Computed values

SrGeF6 (R-3m)
functional: r2SCAN
density ρ: 4.59 g/cm³
E_hull (compound itself excluded from the hull): -161 meV/atom
cohesive energy (E_coh): 4.70 eV/atom

PbAl2Te4 (I422)
functional: r2SCAN+rVV10
magnetic moment per atom: 0.00 Bohr magnetons per atom

ZrTiO4 (I-4m2)
functional: r2SCAN
calculated E_P at the smallest direct gap: 1.85 eV

PdTe5 (P-3m1), wavelength: 532, thickness: 10
functional: PBEsol
CIE 1976 a,b chroma: 1
total solar absorptance of a smooth, flat surface: 16 %
visible light transmittance of a 10 nm thick film: 20 %
hyperbolic window width ΔE: 0.00 eV